Simulation summary

[PBEsol ΔSCF on r2SCAN+rVV10 geometries] silanol-terminated α-quartz SiO₂(0001) slab (geminal SiOH: 9.7 nm⁻²), C atom (in C12H33HfN4; bonded to 2 H, N and C; C-N 1.45 Å, C-C 1.53 Å; one of 3 alike) of reacted Hf(NEtMe)4 (turned into C12H33HfN4 (with H from the slab, on O)), adsorption density 0.70 nm⁻² (remark: its lab check passed, but had no case like this; other products may be lower): C 1s BE (vs. E_vac of the adsorbate-free surface, one-point calibration to experiment) = 290.66 eV